Within r²SCAN, an O atom (bonded to 4 Zn; 2.60 Å from the defect) at interstitial H (charge +1; as a hydroxyl; nearest metals Zn at 2.3 Å, Ga at 2.4 Å, Zn at 2.4 Å, In at 2.6 Å and Zn at 2.7 Å) in melt-quenched amorphous InGaZnO<sub>4</sub> (quench rate 3 K/ps) (remark: such values missed their lab check; a learned potential made the glass; the sign means little, as η is near 1) is found to have a NQCC C_Q for ¹⁷O of -1.53 MHz and an electric-field-gradient (EFG) asymmetry η of 0.97.